Simulation summary

Compound & System & Functional & Remark & Result \\
\hline
the reaction CHNH2* → CHNH* + H* on Si-terminated NiSi2(111) & - & rev-vdW-DF2 & - & N-H separation at the saddle point for the dissociating bond 1.49 Å; imaginary frequency of the transition state (magnitude, rigid slab) 1013 cm^-1; total net Bader charge of the adsorbed species in the TS geometry -0.85 e; ΔE$_{ZPE}$‡ for the forward reaction -0.20 eV \\
the reaction N2H4* → NH2NH* + H* on Ru(0001) precovered with 1.9 acac per nm² & 1.59 nm² cell, acac: acetylacetonate & rev-vdW-DF2 & the barrier may be far too high, as the path may not begin at the reactant's lowest pose & N-H separation at the saddle point for the dissociating bond 1.44 Å; imaginary frequency of the transition state (magnitude, rigid slab) 1265 cm^-1; total net Bader charge of the adsorbed species in the TS geometry -0.06 e; ΔE$_{ZPE}$‡ for the forward reaction -0.27 eV \\
the reaction CH3NH* → CH3N* + H* on Si-terminated hexagonal MoSi2(10-11) & - & rev-vdW-DF2 & - & N-H separation at the saddle point for the dissociating bond 1.60 Å; imaginary frequency of the transition state (magnitude, rigid slab) 1300 cm^-1; total net Bader charge of the adsorbed species in the TS geometry -1.14 e; ΔE$_{ZPE}$‡ for the forward reaction -0.24 eV \\
Mo(NH$_2$)F$_4$* dissociation to Mo(NH)F$_4$* and H* on the Mo/N termination of β-Mo$_2$N(001) & - & rev-vdW-DF2 & - & N-H separation at the saddle point for the dissociating bond 1.37 Å; imaginary frequency of the transition state (magnitude, rigid slab) 1267 cm^-1; total net Bader charge of the adsorbed species in the TS geometry -1.44 e; ΔE$_{ZPE}$‡ for the forward reaction -0.20 eV \\
reaction of adsorbed NH$_3$ with adsorbed O to give adsorbed NH$_2$ and adsorbed OH on Mo(110) pre-covered with 10.7 O atoms per nm² & slab area 1.12 × 10⁻¹⁴ cm² per cell & rev-vdW-DF2 & the layer has a lower arrangement that the search missed; the layer rearranges into a higher form than its reference, and a lower one may exist & N-H separation at the saddle point for the dissociating bond 1.44 Å; TS H···O distance (bond formation) 1.14 Å; imaginary frequency of the transition state (magnitude, rigid slab) 1057 cm^-1; total net Bader charge of the adsorbed species in the TS geometry -1.00 e; ΔE$_{ZPE}$‡ for the forward reaction -0.16 eV \\
the reaction Ta(N(CH3)2)(NH)* → Ta(N(CH3)2)N* + H* on N-terminated ε-TaN(10-11) & - & rev-vdW-DF2 & - & N-H separation at the saddle point for the dissociating bond 1.30 Å; imaginary frequency of the transition state (magnitude, rigid slab) 1264 cm^-1; total net Bader charge of the adsorbed species in the TS geometry 0.24 e; ΔE$_{ZPE}$‡ for the forward reaction -0.13 eV \\
the reaction Hf(N(CH3)2)2(NH2)* → Hf(N(CH3)2)2(NH)* + H* on Hf/N-terminated HfN(100) & - & rev-vdW-DF2 & the barrier may be too low, as DFT didn't follow the whole path & N-H separation at the saddle point for the dissociating bond 1.30 Å; imaginary frequency of the transition state (magnitude, rigid slab) 1214 cm^-1; total net Bader charge of the adsorbed species in the TS geometry -0.70 e; ΔE$_{ZPE}$‡ for the forward reaction -0.16 eV \\
NH$_3$* + Cl* → NH$_2$* + HCl* on Si-terminated C54-TiSi$_2$(111) & - & rev-vdW-DF2 & - & N-H separation at the saddle point for the dissociating bond 1.67 Å; TS H···Cl distance (bond formation) 1.38 Å; imaginary frequency of the transition state (magnitude, rigid slab) 164 cm^-1; total net Bader charge of the adsorbed species in the TS geometry -0.76 e; ΔE$_{ZPE}$‡ for the forward reaction -0.15 eV \\
CHNH(ads) → HCN(ads) + H(ads) on Ti$_5$Si$_3$(0001) with mixed Si/Ti termination & - & rev-vdW-DF2 & the program warned about an electronic state & N-H separation at the saddle point for the dissociating bond 1.26 Å; imaginary frequency of the transition state (magnitude, rigid slab) 1082 cm^-1; total net Bader charge of the adsorbed species in the TS geometry -1.68 e; ΔE$_{ZPE}$‡ for the forward reaction -0.17 eV \\
Ti(NH$_3$)F$_4$(ads) → Ti(NH$_2$)F$_4$(ads) + H(ads) on TiN(100) with mixed N/Ti termination & - & rev-vdW-DF2 & - & N-H separation at the saddle point for the dissociating bond 1.40 Å; imaginary frequency of the transition state (magnitude, rigid slab) 1438 cm^-1; total net Bader charge of the adsorbed species in the TS geometry -0.72 e; ΔE$_{ZPE}$‡ for the forward reaction -0.14 eV \\
CNH$_2$(ads) → CNH(ads) + H(ads) on RhAl(110) with mixed Al/Rh termination & - & rev-vdW-DF2 & a much lower path may exist & N-H separation at the saddle point for the dissociating bond 1.25 Å; imaginary frequency of the transition state (magnitude, rigid slab) 1044 cm^-1; total net Bader charge of the adsorbed species in the TS geometry -0.22 e; ΔE$_{ZPE}$‡ for the forward reaction -0.20 eV \\
CH$_3$C(CH$_2$)NH$_2$(ads) → CH$_3$C(CH$_2$)NH(ads) + H(ads) on NiSi(111) with mixed Ni/Si termination & - & rev-vdW-DF2 & - & N-H separation at the saddle point for the dissociating bond 1.50 Å; imaginary frequency of the transition state (magnitude, rigid slab) 1127 cm^-1; total net Bader charge of the adsorbed species in the TS geometry -1.66 e; ΔE$_{ZPE}$‡ for the forward reaction -0.23 eV \\
reaction NH3* + Br* → NH2* + HBr* on Si-terminated ZrSi2(021) (axes c < a < b) & - & rev-vdW-DF2 & - & N-H separation at the saddle point for the dissociating bond 1.70 Å; TS H···Br distance (bond formation) 1.53 Å; imaginary frequency of the transition state (magnitude, rigid slab) 281 cm^-1; total net Bader charge of the adsorbed species in the TS geometry -0.75 e; ΔE$_{ZPE}$‡ for the forward reaction -0.17 eV \\
hydrogen abstraction from N$_2$H$_4$* by hfac* yielding NH$_2$NH* and Hhfac* on the (211) face of iridium & Hhfac: hexafluoroacetylacetone (enol), hfac: hexafluoroacetylacetonate & rev-vdW-DF2 & - & N-H separation at the saddle point for the dissociating bond 1.25 Å; TS O···H distance (bond formation) 1.25 Å; imaginary frequency of the transition state (magnitude, rigid slab) 922 cm^-1; total net Bader charge of the adsorbed species in the TS geometry -0.61 e; ΔE$_{ZPE}$‡ for the forward reaction -0.11 eV \\
the reaction CH3NHCH2CH2N(CH3)CH3* → CH3N(CH3)CH2CH2NCH3* + H* on Si-terminated CoSi2(111) & - & rev-vdW-DF2 & - & N-H separation at the saddle point for the dissociating bond 1.48 Å; imaginary frequency of the transition state (magnitude, rigid slab) 1103 cm^-1; total net Bader charge of the adsorbed species in the TS geometry -0.45 e; ΔE$_{ZPE}$‡ for the forward reaction -0.24 eV \\
dissociation of adsorbed HN(CH$_3$)$_2$ into adsorbed N(CH$_3$)$_2$ and an adsorbed H atom on Ni-terminated δ-Ni$_2$Si(100) (axes b < a < c) & - & rev-vdW-DF2 & - & N-H separation at the saddle point for the dissociating bond 1.46 Å; imaginary frequency of the transition state (magnitude, rigid slab) 1029 cm^-1; total net Bader charge of the adsorbed species in the TS geometry -0.32 e; ΔE$_{ZPE}$‡ for the forward reaction -0.19 eV \\
CH$_3$NH$_2$(ads) → CH$_3$NH(ads) + H(ads) on CoSi(100) with mixed Co/Si termination & - & rev-vdW-DF2 & - & N-H separation at the saddle point for the dissociating bond 1.34 Å; imaginary frequency of the transition state (magnitude, rigid slab) 976 cm^-1; total net Bader charge of the adsorbed species in the TS geometry -0.28 e; ΔE$_{ZPE}$‡ for the forward reaction -0.18 eV \\
decomposition of surface-bound NH$_3$ to surface-bound NH$_2$ and hydrogen adatom on Co(0001) & - & rev-vdW-DF2 & - & N-H separation at the saddle point for the dissociating bond 1.46 Å; imaginary frequency of the transition state (magnitude, rigid slab) 1121 cm^-1; total net Bader charge of the adsorbed species in the TS geometry -0.19 e; ΔE$_{ZPE}$‡ for the forward reaction -0.18 eV \\
NH$_3$* + I* -> NH$_2$* + HI* step on the Al-terminated Al$_3$Ti(110) slab & - & rev-vdW-DF2 & - & N-H separation at the saddle point for the dissociating bond 1.67 Å; TS H···I distance (bond formation) 1.76 Å; imaginary frequency of the transition state (magnitude, rigid slab) 431 cm^-1; total net Bader charge of the adsorbed species in the TS geometry -0.85 e; ΔE$_{ZPE}$‡ for the forward reaction -0.18 eV \\
decomposition of surface-bound CHNH$_2$ to surface-bound CHNH and hydrogen adatom on Rh(111) & - & rev-vdW-DF2 & - & N-H separation at the saddle point for the dissociating bond 1.47 Å; imaginary frequency of the transition state (magnitude, rigid slab) 1211 cm^-1; total net Bader charge of the adsorbed species in the TS geometry -0.17 e; ΔE$_{ZPE}$‡ for the forward reaction -0.25 eV \\
CH$_3$NH$_2$(ads) → CH$_3$NH(ads) + H(ads) on Si-terminated TaSi$_2$(10-12) & - & rev-vdW-DF2 & - & N-H separation at the saddle point for the dissociating bond 1.58 Å; imaginary frequency of the transition state (magnitude, rigid slab) 1034 cm^-1; total net Bader charge of the adsorbed species in the TS geometry -0.69 e; ΔE$_{ZPE}$‡ for the forward reaction -0.23 eV \\
decomposition of surface-bound CHNH to surface-bound HCN and hydrogen adatom on Ni(111) & - & rev-vdW-DF2 & - & N-H separation at the saddle point for the dissociating bond 1.27 Å; imaginary frequency of the transition state (magnitude, rigid slab) 1138 cm^-1; total net Bader charge of the adsorbed species in the TS geometry -0.63 e; ΔE$_{ZPE}$‡ for the forward reaction -0.23 eV \\
CH$_3$CH(CH$_3$)NH(ads) → CH$_3$CH(CH$_3$)N(ads) + H(ads) on NiAl(110) with mixed Al/Ni termination & - & rev-vdW-DF2 & - & N-H separation at the saddle point for the dissociating bond 1.42 Å; imaginary frequency of the transition state (magnitude, rigid slab) 1076 cm^-1; total net Bader charge of the adsorbed species in the TS geometry -1.12 e; ΔE$_{ZPE}$‡ for the forward reaction -0.21 eV \\
the reaction CH3NHCCH* → CH3NCCH* + H* on Al/Co-terminated CoAl(110) & - & rev-vdW-DF2 & - & N-H separation at the saddle point for the dissociating bond 1.44 Å; imaginary frequency of the transition state (magnitude, rigid slab) 1311 cm^-1; total net Bader charge of the adsorbed species in the TS geometry -1.15 e; ΔE$_{ZPE}$‡ for the forward reaction -0.21 eV \\